First-principles data

transition-state theory with Eckart tunneling on ωB97M-V//ωB97X-D3(BJ) run on gas-phase ligand exchange via proton transfer TaF5 + HN(CH3)2 → Ta(N(CH3)2)F4 + HF (remark: this method missed its lab check on rates; the pair may be trapped as a complex) finished: log10 of the rate constant in cm³ molecule⁻¹ s⁻¹ (100 °C, high-pressure limit) = -19.6, log10 of the rate constant in cm³ molecule⁻¹ s⁻¹ (200 °C, high-pressure limit) = -18.3, log10 of the rate constant in cm³ molecule⁻¹ s⁻¹ (300 °C, high-pressure limit) = -17.4, log10 of the rate constant in cm³ molecule⁻¹ s⁻¹ (400 °C, high-pressure limit) = -16.7
transition-state theory with Eckart tunneling on PW6B95-D3(BJ)//ωB97X-D3(BJ) run on reaction B(CH3)3(g) + SiH4(g) → CH3B(CH3)SiH3(g) + CH4(g) (remark: not checked against measurements) finished: log10 of the rate constant in cm³ molecule⁻¹ s⁻¹ (100 °C, high-pressure limit) = -30.8, log10 of the rate constant in cm³ molecule⁻¹ s⁻¹ (200 °C, high-pressure limit) = -27.1, log10 of the rate constant in cm³ molecule⁻¹ s⁻¹ (300 °C, high-pressure limit) = -24.6, log10 of the rate constant in cm³ molecule⁻¹ s⁻¹ (400 °C, high-pressure limit) = -22.8
transition-state theory with Eckart tunneling on PBE0-D3(BJ)//ωB97X-D3(BJ) run on gas-phase ligand-exchange reaction SiCl4 + SiH4 → SiHCl3 + SiH3Cl (remark: not checked against measurements) finished: log10 of the rate constant in cm³ molecule⁻¹ s⁻¹ (100 °C, high-pressure limit) = -37.0, log10 of the rate constant in cm³ molecule⁻¹ s⁻¹ (200 °C, high-pressure limit) = -31.9, log10 of the rate constant in cm³ molecule⁻¹ s⁻¹ (300 °C, high-pressure limit) = -28.5, log10 of the rate constant in cm³ molecule⁻¹ s⁻¹ (400 °C, high-pressure limit) = -26.2
transition-state theory with Eckart tunneling on r2SCAN-D4//ωB97X-D3(BJ) run on gas-phase reaction HfCl4 + C6H5OH → Hf(OC6H5)Cl3 + HCl, second reactant: a molecular model of a phenolic hydroxyl; surface modeled: an oxidised carbon mask, or a resist (remark: not checked against measurements) finished: log10 of the rate constant in cm³ molecule⁻¹ s⁻¹ (100 °C, high-pressure limit) = -14.8, log10 of the rate constant in cm³ molecule⁻¹ s⁻¹ (200 °C, high-pressure limit) = -14.7, log10 of the rate constant in cm³ molecule⁻¹ s⁻¹ (300 °C, high-pressure limit) = -14.6, log10 of the rate constant in cm³ molecule⁻¹ s⁻¹ (400 °C, high-pressure limit) = -14.5
transition-state theory with Eckart tunneling on PW6B95-D3(BJ)//ωB97X-D3(BJ) run on homogeneous gas reaction Ga(C2H5)3 + H → Ga(C2H4)(C2H5)2 + H2 (abstraction by H) finished: log10 of the rate constant in cm³ molecule⁻¹ s⁻¹ (100 °C, high-pressure limit) = -12.2, log10 of the rate constant in cm³ molecule⁻¹ s⁻¹ (200 °C, high-pressure limit) = -11.9, log10 of the rate constant in cm³ molecule⁻¹ s⁻¹ (300 °C, high-pressure limit) = -11.7, log10 of the rate constant in cm³ molecule⁻¹ s⁻¹ (400 °C, high-pressure limit) = -11.5
transition-state theory with Eckart tunneling on PW6B95-D3(BJ)//ωB97X-D3(BJ) run on the gas-phase silylation AlCl3 + SiHCl3 → Al(SiCl3)Cl2 + HCl (remark: not checked against measurements) finished: log10 of the rate constant in cm³ molecule⁻¹ s⁻¹ (100 °C, high-pressure limit) = -36.0, log10 of the rate constant in cm³ molecule⁻¹ s⁻¹ (200 °C, high-pressure limit) = -31.4, log10 of the rate constant in cm³ molecule⁻¹ s⁻¹ (300 °C, high-pressure limit) = -28.5, log10 of the rate constant in cm³ molecule⁻¹ s⁻¹ (400 °C, high-pressure limit) = -26.4
transition-state theory with Eckart tunneling on PBE0-D3(BJ)//ωB97X-D3(BJ) run on gas-phase reaction HfCp2Cl2 + cyclo[NHSiH2NHSiH2] → Hf(cyclo[NSiH2NHSiH2])Cp2Cl + HCl, second reactant: a molecular model of a silazane ring of two Si; surface modeled: silicon nitride (remark: not checked against measurements; a structure keeps a stray imaginary mode) finished: log10 of the rate constant in cm³ molecule⁻¹ s⁻¹ (100 °C, high-pressure limit) = -20.4, log10 of the rate constant in cm³ molecule⁻¹ s⁻¹ (200 °C, high-pressure limit) = -18.7, log10 of the rate constant in cm³ molecule⁻¹ s⁻¹ (300 °C, high-pressure limit) = -17.9, log10 of the rate constant in cm³ molecule⁻¹ s⁻¹ (400 °C, high-pressure limit) = -17.5
transition-state theory with Eckart tunneling on r2SCAN-D4//ωB97X-D3(BJ) run on gas-phase ligand-exchange reaction RhF6 + AlCl3 → RhClF5 + AlCl2F (remark: not checked against measurements; in ωB97M-V at 300 °C it's limited by collisions, so only an upper bound; a lower saddle may exist; overstated, as the saddle lies below the reactants; the pair may be trapped as a complex) finished: log10 of the rate constant in cm³ molecule⁻¹ s⁻¹ (100 °C, high-pressure limit) = -9.6, log10 of the rate constant in cm³ molecule⁻¹ s⁻¹ (200 °C, high-pressure limit) = -9.6, log10 of the rate constant in cm³ molecule⁻¹ s⁻¹ (300 °C, high-pressure limit) = -9.5, log10 of the rate constant in cm³ molecule⁻¹ s⁻¹ (400 °C, high-pressure limit) = -9.5
transition-state theory with Eckart tunneling on CCSD(T)//ωB97X-D3(BJ) run on the gas-phase protolysis BCl3 + NH3 → BCl2NH2 + HCl (remark: the same calculation in ωB97M-V missed its lab check on rates) finished: log10 of the rate constant in cm³ molecule⁻¹ s⁻¹ (100 °C, high-pressure limit) = -16.8, log10 of the rate constant in cm³ molecule⁻¹ s⁻¹ (200 °C, high-pressure limit) = -16.0, log10 of the rate constant in cm³ molecule⁻¹ s⁻¹ (300 °C, high-pressure limit) = -15.5, log10 of the rate constant in cm³ molecule⁻¹ s⁻¹ (400 °C, high-pressure limit) = -15.1
transition-state theory with Eckart tunneling on ωB97M-V//ωB97X-D3(BJ) run on gas-phase addition reaction of MoO2I2 with HCHO giving Mo(HCOO)(OH)I2 (remark: not checked against measurements; needs a change of spin, so may be far slower; may be far slower at low pressure; a path in another spin may be far faster) finished: log10 of the rate constant in cm³ molecule⁻¹ s⁻¹ (100 °C, singlet path, high-pressure limit) = -45.0, log10 of the rate constant in cm³ molecule⁻¹ s⁻¹ (200 °C, singlet path, high-pressure limit) = -39.2, log10 of the rate constant in cm³ molecule⁻¹ s⁻¹ (300 °C, singlet path, high-pressure limit) = -35.2, log10 of the rate constant in cm³ molecule⁻¹ s⁻¹ (400 °C, singlet path, high-pressure limit) = -32.3
transition-state theory with Eckart tunneling on PBE0-D3(BJ)//ωB97X-D3(BJ) run on gas-phase protolysis NiCp2 + HCOOH → Ni(HCOO)Cp + CpH (remark: the same calculation in ωB97M-V missed its lab check on rates) finished: log10 of the rate constant in cm³ molecule⁻¹ s⁻¹ (100 °C, high-pressure limit) = -21.3, log10 of the rate constant in cm³ molecule⁻¹ s⁻¹ (200 °C, high-pressure limit) = -19.8, log10 of the rate constant in cm³ molecule⁻¹ s⁻¹ (300 °C, high-pressure limit) = -18.7, log10 of the rate constant in cm³ molecule⁻¹ s⁻¹ (400 °C, high-pressure limit) = -18.0
transition-state theory with Eckart tunneling on r2SCAN-D4//ωB97X-D3(BJ) run on reaction of TaI5 with CH3OH to form Ta(CH3O)I4 and HI in the gas phase (remark: the same calculation in ωB97M-V missed its lab check on rates) finished: log10 of the rate constant in cm³ molecule⁻¹ s⁻¹ (100 °C, high-pressure limit) = -12.9, log10 of the rate constant in cm³ molecule⁻¹ s⁻¹ (200 °C, high-pressure limit) = -13.1, log10 of the rate constant in cm³ molecule⁻¹ s⁻¹ (300 °C, high-pressure limit) = -13.3, log10 of the rate constant in cm³ molecule⁻¹ s⁻¹ (400 °C, high-pressure limit) = -13.3
transition-state theory with Eckart tunneling on PW6B95-D3(BJ)//ωB97X-D3(BJ) run on Al(CH3)2Cl + CH3 → Al(CH3)2 + CH3Cl (abstraction, gas phase) finished: log10 of the rate constant in cm³ molecule⁻¹ s⁻¹ (100 °C, high-pressure limit) = -32.1, log10 of the rate constant in cm³ molecule⁻¹ s⁻¹ (200 °C, high-pressure limit) = -28.0, log10 of the rate constant in cm³ molecule⁻¹ s⁻¹ (300 °C, high-pressure limit) = -25.3, log10 of the rate constant in cm³ molecule⁻¹ s⁻¹ (400 °C, high-pressure limit) = -23.5
transition-state theory with Eckart tunneling on ωB97M-V//ωB97X-D3(BJ) run on the gas-phase reaction Ru(C2H5)Cp(CO)2 + SiH(NH2)3 → RuHCp(CO)2 + Si(NH2)3(CH2CH3), second reactant: a molecular model of a hydride on nitride; surface modeled: silicon nitride (remark: not checked against measurements; part of the path wasn't followed, so the barrier may be higher) finished: log10 of the rate constant in cm³ molecule⁻¹ s⁻¹ (100 °C, high-pressure limit) = -40.6, log10 of the rate constant in cm³ molecule⁻¹ s⁻¹ (200 °C, high-pressure limit) = -35.4, log10 of the rate constant in cm³ molecule⁻¹ s⁻¹ (300 °C, high-pressure limit) = -32.0, log10 of the rate constant in cm³ molecule⁻¹ s⁻¹ (400 °C, high-pressure limit) = -29.5
transition-state theory with Eckart tunneling on ωB97M-V//ωB97X-D3(BJ) run on the gas-phase ligand exchange Ti(N(CH3)2)4 + SiH2Cl2 → Ti(N(CH3)2)3Cl + SiH2ClN(CH3)2 (remark: not checked against measurements; overstated, as the saddle lies below the reactants) finished: log10 of the rate constant in cm³ molecule⁻¹ s⁻¹ (100 °C, high-pressure limit) = -17.4, log10 of the rate constant in cm³ molecule⁻¹ s⁻¹ (200 °C, high-pressure limit) = -17.3, log10 of the rate constant in cm³ molecule⁻¹ s⁻¹ (300 °C, high-pressure limit) = -17.2, log10 of the rate constant in cm³ molecule⁻¹ s⁻¹ (400 °C, high-pressure limit) = -17.0
transition-state theory with Eckart tunneling on PBE0-D3(BJ)//ωB97X-D3(BJ) run on the gas-phase oxidative addition CuCl + SiH2Cl2 → CuH(SiHCl2)Cl (remark: the same calculation in ωB97M-V missed its lab check on rates; part of the path wasn't followed, so the barrier may be higher; needs a change of spin, so may be far slower; may be far slower at low pressure; a path in another spin may be far faster) finished: log10 of the rate constant in cm³ molecule⁻¹ s⁻¹ (100 °C, triplet path, high-pressure limit) = -44.8, log10 of the rate constant in cm³ molecule⁻¹ s⁻¹ (200 °C, triplet path, high-pressure limit) = -38.1, log10 of the rate constant in cm³ molecule⁻¹ s⁻¹ (300 °C, triplet path, high-pressure limit) = -33.7, log10 of the rate constant in cm³ molecule⁻¹ s⁻¹ (400 °C, triplet path, high-pressure limit) = -30.7
transition-state theory with Eckart tunneling on PBE0-D3(BJ)//ωB97X-D3(BJ) run on reaction of BCl3 with (CH3)2NNH2 to form BCl2NHN(CH3)2 and HCl in the gas phase (remark: the same calculation in ωB97M-V missed its lab check on rates) finished: log10 of the rate constant in cm³ molecule⁻¹ s⁻¹ (100 °C, high-pressure limit) = -15.3, log10 of the rate constant in cm³ molecule⁻¹ s⁻¹ (200 °C, high-pressure limit) = -15.2, log10 of the rate constant in cm³ molecule⁻¹ s⁻¹ (300 °C, high-pressure limit) = -15.1, log10 of the rate constant in cm³ molecule⁻¹ s⁻¹ (400 °C, high-pressure limit) = -15.0
transition-state theory with Eckart tunneling on PBE0-D3(BJ)//ωB97X-D3(BJ) run on gas-phase abstraction Ru(EtCp)(dmpd) + H → Ru(cyclo[C(CH2CH2)CHCHCHCH])(dmpd) + H2, dmpd: 2,4-dimethylpentadienyl (remark: not checked against measurements) finished: log10 of the rate constant in cm³ molecule⁻¹ s⁻¹ (100 °C, high-pressure limit) = -15.1, log10 of the rate constant in cm³ molecule⁻¹ s⁻¹ (200 °C, high-pressure limit) = -14.1, log10 of the rate constant in cm³ molecule⁻¹ s⁻¹ (300 °C, high-pressure limit) = -13.5, log10 of the rate constant in cm³ molecule⁻¹ s⁻¹ (400 °C, high-pressure limit) = -13.0
transition-state theory with Eckart tunneling on PW6B95-D3(BJ)//ωB97X-D3(BJ) (ωB97X-V for some structures) run on gas-phase ligand-exchange reaction WCl6 + BH3 → WHCl5 + BH2Cl (remark: not checked against measurements; one step's saddle wasn't found in DFT) finished: log10 of the rate constant in cm³ molecule⁻¹ s⁻¹ (100 °C, high-pressure limit) = -14.5, log10 of the rate constant in cm³ molecule⁻¹ s⁻¹ (200 °C, high-pressure limit) = -14.0, log10 of the rate constant in cm³ molecule⁻¹ s⁻¹ (300 °C, high-pressure limit) = -13.6, log10 of the rate constant in cm³ molecule⁻¹ s⁻¹ (400 °C, high-pressure limit) = -13.3
transition-state theory with Eckart tunneling on r2SCAN-D4//ωB97X-D3(BJ) run on gas-phase oxidative addition NbCp(CO)3 + Si2H6 → Nb(SiH3)2Cp(CO)3 (remark: the same calculation in ωB97M-V missed its lab check on rates; overstated, as the saddle lies below the reactants; may be far slower at low pressure) finished: log10 of the rate constant in cm³ molecule⁻¹ s⁻¹ (100 °C, high-pressure limit) = -12.6, log10 of the rate constant in cm³ molecule⁻¹ s⁻¹ (200 °C, high-pressure limit) = -13.1, log10 of the rate constant in cm³ molecule⁻¹ s⁻¹ (300 °C, high-pressure limit) = -13.5, log10 of the rate constant in cm³ molecule⁻¹ s⁻¹ (400 °C, high-pressure limit) = -13.7
transition-state theory with Eckart tunneling on PBE0-D3(BJ)//ωB97X-D3(BJ) run on gas-phase ligand exchange SiHCl3 + Al(N(CH3)2)3 → SiHCl2N(CH3)2 + Al(N(CH3)2)2Cl (remark: not checked against measurements; overstated, as the saddle lies below the reactants) finished: log10 of the rate constant in cm³ molecule⁻¹ s⁻¹ (100 °C, high-pressure limit) = -13.4, log10 of the rate constant in cm³ molecule⁻¹ s⁻¹ (200 °C, high-pressure limit) = -13.9, log10 of the rate constant in cm³ molecule⁻¹ s⁻¹ (300 °C, high-pressure limit) = -14.2, log10 of the rate constant in cm³ molecule⁻¹ s⁻¹ (400 °C, high-pressure limit) = -14.3
transition-state theory with Eckart tunneling on PW6B95-D3(BJ)//ωB97X-D3(BJ) run on gas-phase reaction SiCl(CH3)3 + cyclo[CH2SiH2CH2SiH2] → Si(CH3)3(CH2SiH2CH2SiH2Cl), second reactant: a molecular model of a carbosilane ring of two Si; surface modeled: a low-k organosilicate (remark: not checked against measurements; another of the model's groups binds in the highest saddle, which may lie too low) finished: log10 of the rate constant in cm³ molecule⁻¹ s⁻¹ (100 °C, high-pressure limit) = -41.7, log10 of the rate constant in cm³ molecule⁻¹ s⁻¹ (200 °C, high-pressure limit) = -36.2, log10 of the rate constant in cm³ molecule⁻¹ s⁻¹ (300 °C, high-pressure limit) = -32.5, log10 of the rate constant in cm³ molecule⁻¹ s⁻¹ (400 °C, high-pressure limit) = -29.9
transition-state theory with Eckart tunneling on PBE0-D3(BJ)//ωB97X-D3(BJ) run on the gas-phase protolysis TiCl4 + HI → TiCl3I + HCl (remark: the same calculation in ωB97M-V missed its lab check on rates) finished: log10 of the rate constant in cm³ molecule⁻¹ s⁻¹ (100 °C, high-pressure limit) = -19.8, log10 of the rate constant in cm³ molecule⁻¹ s⁻¹ (200 °C, high-pressure limit) = -18.2, log10 of the rate constant in cm³ molecule⁻¹ s⁻¹ (300 °C, high-pressure limit) = -17.1, log10 of the rate constant in cm³ molecule⁻¹ s⁻¹ (400 °C, high-pressure limit) = -16.3
transition-state theory with Eckart tunneling on r2SCAN-D4//ωB97X-D3(BJ) run on gas-phase oxidative addition IrCp(CO) + H2O → IrHCp(OH)(CO) (remark: the same calculation in ωB97M-V missed its lab check on rates; needs a change of spin, so may be far slower; overstated, as the saddle lies below the reactants; may be far slower at low pressure; strong spin-orbit coupling is left out) finished: log10 of the rate constant in cm³ molecule⁻¹ s⁻¹ (100 °C, singlet path, high-pressure limit) = -9.5, log10 of the rate constant in cm³ molecule⁻¹ s⁻¹ (200 °C, singlet path, high-pressure limit) = -10.2, log10 of the rate constant in cm³ molecule⁻¹ s⁻¹ (300 °C, singlet path, high-pressure limit) = -10.8, log10 of the rate constant in cm³ molecule⁻¹ s⁻¹ (400 °C, singlet path, high-pressure limit) = -11.2
transition-state theory with Eckart tunneling on r2SCAN-D4//ωB97X-D3(BJ) run on the gas-phase protolysis MoCl5 + (CH3)3CNH2 → Mo((CH3)3CNH)Cl4 + HCl (remark: the same calculation in ωB97M-V missed its lab check on rates) finished: log10 of the rate constant in cm³ molecule⁻¹ s⁻¹ (100 °C, high-pressure limit) = -17.0, log10 of the rate constant in cm³ molecule⁻¹ s⁻¹ (200 °C, high-pressure limit) = -16.7, log10 of the rate constant in cm³ molecule⁻¹ s⁻¹ (300 °C, high-pressure limit) = -16.5, log10 of the rate constant in cm³ molecule⁻¹ s⁻¹ (400 °C, high-pressure limit) = -16.3
transition-state theory with Eckart tunneling on r2SCAN-D4//ωB97X-D3(BJ) run on gas-phase oxidative addition of H2 to MoBr4 to form MoH2Br4 (remark: the same calculation in ωB97M-V missed its lab check on rates; part of the path wasn't followed, so the barrier may be higher; needs a change of spin, so may be far slower; may be far slower at low pressure; a path in another spin may be far faster) finished: log10 of the rate constant in cm³ molecule⁻¹ s⁻¹ (100 °C, singlet path, high-pressure limit) = -34.5, log10 of the rate constant in cm³ molecule⁻¹ s⁻¹ (200 °C, singlet path, high-pressure limit) = -29.7, log10 of the rate constant in cm³ molecule⁻¹ s⁻¹ (300 °C, singlet path, high-pressure limit) = -26.6, log10 of the rate constant in cm³ molecule⁻¹ s⁻¹ (400 °C, singlet path, high-pressure limit) = -24.3
transition-state theory with Eckart tunneling on PW6B95-D3(BJ)//ωB97X-D3(BJ) run on gas-phase reaction Hf(CH3)2Cp2 + cyclo[NHSiH2NHSiH2] → Hf(cyclo[NSiH2NHSiH2])(CH3)Cp2 + CH4, second reactant: a molecular model of a silazane ring of two Si; surface modeled: silicon nitride (remark: not checked against measurements; a structure keeps a stray imaginary mode) finished: log10 of the rate constant in cm³ molecule⁻¹ s⁻¹ (100 °C, high-pressure limit) = -21.8, log10 of the rate constant in cm³ molecule⁻¹ s⁻¹ (200 °C, high-pressure limit) = -20.8, log10 of the rate constant in cm³ molecule⁻¹ s⁻¹ (300 °C, high-pressure limit) = -20.1, log10 of the rate constant in cm³ molecule⁻¹ s⁻¹ (400 °C, high-pressure limit) = -19.6
transition-state theory with Eckart tunneling on PBE0-D3(BJ)//ωB97X-D3(BJ) run on gas-phase ligand-exchange reaction IrF6 + Zn(C2H5)2 → Ir(C2H5)F5 + Zn(C2H5)F (remark: not checked against measurements; in ωB97M-V at 300 °C it's limited by collisions, so only an upper bound; one step's saddle wasn't found in DFT; overstated, as the saddle lies below the reactants; the pair may be trapped as a complex; strong spin-orbit coupling is left out) finished: log10 of the rate constant in cm³ molecule⁻¹ s⁻¹ (100 °C, high-pressure limit) = -9.6, log10 of the rate constant in cm³ molecule⁻¹ s⁻¹ (200 °C, high-pressure limit) = -9.6, log10 of the rate constant in cm³ molecule⁻¹ s⁻¹ (300 °C, high-pressure limit) = -9.5, log10 of the rate constant in cm³ molecule⁻¹ s⁻¹ (400 °C, high-pressure limit) = -9.5
transition-state theory with Eckart tunneling on ωB97M-V//ωB97X-D3(BJ) run on reaction of NbI5 with HCl to form NbClI4 and HI in the gas phase (remark: this method missed its lab check on rates) finished: log10 of the rate constant in cm³ molecule⁻¹ s⁻¹ (100 °C, high-pressure limit) = -17.2, log10 of the rate constant in cm³ molecule⁻¹ s⁻¹ (200 °C, high-pressure limit) = -16.4, log10 of the rate constant in cm³ molecule⁻¹ s⁻¹ (300 °C, high-pressure limit) = -15.8, log10 of the rate constant in cm³ molecule⁻¹ s⁻¹ (400 °C, high-pressure limit) = -15.4
transition-state theory with Eckart tunneling on r2SCAN-D4//ωB97X-D3(BJ) run on the gas-phase reaction Ru(chd)(CO)2 + Si(CH3)(OSiH3)3 → Ru(Si(OSiH3)3)(CH3)(chd)(CO)2, second reactant: a molecular model of a methyl; surface modeled: a low-k organosilicate; chd: 1,3-cyclohexadiene (remark: not checked against measurements) finished: log10 of the rate constant in cm³ molecule⁻¹ s⁻¹ (100 °C, high-pressure limit) = -23.2, log10 of the rate constant in cm³ molecule⁻¹ s⁻¹ (200 °C, high-pressure limit) = -21.9, log10 of the rate constant in cm³ molecule⁻¹ s⁻¹ (300 °C, high-pressure limit) = -21.1, log10 of the rate constant in cm³ molecule⁻¹ s⁻¹ (400 °C, high-pressure limit) = -20.4
transition-state theory with Eckart tunneling on ωB97M-V//ωB97X-D3(BJ) run on gas-phase ligand exchange MoHCp(CO)3 + AlH3 → MoH2(CO)3 + AlH2Cp (remark: not checked against measurements; in ωB97M-V at 300 °C it's limited by the products' separation, so only an upper bound; a species has a lower, rearranged form) finished: log10 of the rate constant in cm³ molecule⁻¹ s⁻¹ (100 °C, high-pressure limit) = -41.6, log10 of the rate constant in cm³ molecule⁻¹ s⁻¹ (200 °C, high-pressure limit) = -34.2, log10 of the rate constant in cm³ molecule⁻¹ s⁻¹ (300 °C, high-pressure limit) = -29.4, log10 of the rate constant in cm³ molecule⁻¹ s⁻¹ (400 °C, high-pressure limit) = -26.0
transition-state theory with Eckart tunneling on r2SCAN-D4//ωB97X-D3(BJ) run on gas-phase oxidative addition of HCl to IrH(CO)3 to form IrH2Cl(CO)3 (remark: the same calculation in ωB97M-V missed its lab check on rates; may be far slower at low pressure) finished: log10 of the rate constant in cm³ molecule⁻¹ s⁻¹ (100 °C, high-pressure limit) = -16.7, log10 of the rate constant in cm³ molecule⁻¹ s⁻¹ (200 °C, high-pressure limit) = -16.0, log10 of the rate constant in cm³ molecule⁻¹ s⁻¹ (300 °C, high-pressure limit) = -15.5, log10 of the rate constant in cm³ molecule⁻¹ s⁻¹ (400 °C, high-pressure limit) = -15.1